Computed values

| formula | symmetry | system | functional | remark | transition level above valence band (+1/0) [eV] |
|---|---|---|---|---|---|
| ordered In0.5Al0.5P | No. 115 | Ti on the In site | G0W0@r²SCAN + r²SCAN relaxation energies | less sure for a partly filled d or f shell; not converged with the cell's size; not checked against measurements | 1.15 |